ordered Sc0.125Al0.875N (Cm, #8), palladium atom occupying an aluminum lattice site (PdAl), atomically ordered alloy, substitution at the 2a Wyckoff site, 4 neighbouring N atoms, average site–N distance 1.91 Å / DFT (r2SCAN) / shortest Pd–N separation, defect charge -3: 2.23 angstrom / Pd off-site displacement, q = -3: 0.42 angstrom